Simulation summary

Sr2SnSiO6 (space group P21) was studied in G0W0+BSE, where its 589 nm refractive index with excitonic contributions included equals 1.777.